Crystal; Symmetry; System; Functional; Result
InGaP2; Pmn21; (100) surface, 6.0 Å film; DFT-PBEsol; "nearest-neighbor distance averaged over all atoms 2.385 Å; slab thickness between the outermost nuclei 4.590 Å; min. internuclear distance 2.314 Å"
Zn2SSe; P63mc; (10-10) face, slab thickness = 6.8 Å; DFT-PBE; "nearest-neighbor distance averaged over all atoms 2.318 Å; slab thickness between the outermost nuclei 6.007 Å; min. internuclear distance 2.203 Å"
Ni2GeSi; Pmn21; (100) surface, 5.0 Å film; DFT-PBEsol; "nearest-neighbor distance averaged over all atoms 2.269 Å; slab thickness between the outermost nuclei 3.348 Å; min. internuclear distance 2.229 Å"
Ru2Co3Si5; P4/mmm; (110) face, slab thickness = 4.1 Å; DFT-PBEsol; "nearest-neighbor distance averaged over all atoms 2.358 Å; slab thickness between the outermost nuclei 2.128 Å; min. internuclear distance 2.328 Å"
HfZrNi2Sn2; R3m; (11-20) face, slab thickness = 8.7 Å; DFT-PBE; "nearest-neighbor distance averaged over all atoms 2.561 Å; slab thickness between the outermost nuclei 6.915 Å; min. internuclear distance 2.486 Å"
VS2; P-3m1; 2D form, 2 layers thick; PBE+D3(BJ); "nearest-neighbor distance averaged over all atoms 2.332 Å; z_max − z_min of the atomic positions 8.604 Å; mean spacing of neighbouring layers 5.644 Å"
WGeSi; Cmmm; (010) face, slab thickness = 16.2 Å; DFT-PBE; "nearest-neighbor distance averaged over all atoms 2.612 Å; slab thickness between the outermost nuclei 15.44 Å; min. internuclear distance 2.433 Å"
PbCl2-type BaCl2; -; (001) face, slab thickness = 18.7 Å; DFT-PBEsol; "nearest-neighbor distance averaged over all atoms 3.054 Å; slab thickness between the outermost nuclei 17.27 Å; min. internuclear distance 3.004 Å"
CoAg; R-3m; (11-20) face, slab thickness = 4.0 Å; DFT-PBEsol; "nearest-neighbor distance averaged over all atoms 2.466 Å; slab thickness between the outermost nuclei 2.847 Å; min. internuclear distance 2.118 Å"
Cd2Zn3S3Se2; R3m; (11-20) face, slab thickness = 5.9 Å; DFT (LDA); "nearest-neighbor distance averaged over all atoms 2.348 Å; slab thickness between the outermost nuclei 4.425 Å; min. internuclear distance 2.219 Å"
In3Al2As4Sb; R3m; (11-20) surface, 8.6 Å film; DFT-PBE; "nearest-neighbor distance averaged over all atoms 2.576 Å; slab thickness between the outermost nuclei 7.803 Å; min. internuclear distance 2.459 Å"
FeNiB2; Pmc21; (010) face, slab thickness = 3.9 Å; DFT-PBEsol; "nearest-neighbor distance averaged over all atoms 1.858 Å; slab thickness between the outermost nuclei 2.726 Å; min. internuclear distance 1.706 Å"